Computed values

| Formula | Case | Functional | Remark | d(Cl–Hf) of the new bond in the product [Å] |
|---|---|---|---|---|
| amorphous HfO2 with 6.7×10¹⁴ F atoms/cm² | ligand transfer F* + SiCl4 → Cl* + SiFCl3, which hands Cl to a top Hf atom (originally bonded to 5 F and 1 O), periodic surface cell, 1.19 nm² in area | r2SCAN+rVV10 | one patch of a glass that a learned potential made; the surface is metastable, as it has a lower form | 2.35 |